{"compound": "SmThN2", "space_group": "R-3m", "method": "r2SCAN, with independent particles", "film extinction coefficient at 193 nm": 1.44, "index of refraction of the film at 193 nm": 2.68, "thickness for OD 3 at 193 nm [nm]": 71}
{"compound": "HfGe2O6", "space_group": "No. 162", "method": "r2SCAN+rVV10", "ΔEf [eV atom⁻¹]": -2.54}
{"compound": "NiVO4", "space_group": "No. 12", "method": "HSE06", "computed lowest direct bandgap [eV]": 1.63}
{"compound": "TiMnSn4(10-11) slab", "space_group": "No. 180", "method": "r2SCAN", "surface energy σ [J m⁻²]": 0.81}
{"compound": "Li6UO6", "space_group": "No. 166", "method": "r2SCAN", "lattice contribution to the thermal conductivity along a at 300 K (Boltzmann transport, r2SCAN functional) [W m-1 K-1]": 10.86, "lattice thermal cond. κ_latt ∥ b (T = 300 K, r2SCAN, Boltzmann eq.) [W m-1 K-1]": 10.86, "κph ∥ c (300 K, BTE, r2SCAN) [W m-1 K-1]": 10.88, "thermal-conductivity-weighted median phonon mean free path at 300 K from r2SCAN BTE calculations [nm]": 53.3, "mean κ_lat at 300 K with no phonon–isotope scattering (r2SCAN phonon BTE) [W m-1 K-1]": 10.94, "four-phonon contribution to the total scattering rate of heat-carrying phonons at 300 K (BTE, r2SCAN) [%]": 6.1}
{"compound": "Gd5Y3O12", "space_group": "No. 5", "method": "r2SCAN", "atomic volume [Å^3/atom]": 15.4}
{"compound": "Hg2Cd2ZnTe5", "space_group": "No. 5", "system": "carriers: holes, per-atom: 0.1", "method": "r2SCAN", "r2SCAN-calculated critical temperature for superconductivity at a hole doping level of 0.1 per atom [K]": 0.0, "Tc (anisotropic, r2SCAN, 0.1 holes/atom) [K]": 0.0, "λ (r2SCAN, 0.1 holes/atom)": 0.25, "r2SCAN ωln for hole doping of 0.1 per atom [meV]": 5.8}
{"compound": "Lu2O2S(01-12) slab", "space_group": "No. 164", "method": "r2SCAN", "surface energy σ [J m⁻²]": 1.12}
{"compound": "Th2Mn2C3", "space_group": "C2/m", "method": "r2SCAN", "ΔEf [eV atom⁻¹]": -0.27}
{"compound": "NaAuSe2", "space_group": "P21/c", "method": "r2SCAN", "ΔEf [eV atom⁻¹]": -0.61}
{"compound": "Sr8PtN4", "space_group": "No. 166", "method": "r2SCAN+rVV10", "atomic volume [Å^3/atom]": 27.4}
{"compound": "Al2(CN2)3", "space_group": "No. 167", "method": "HSE06+D3", "net magnetization [μB per atom]": 0.00}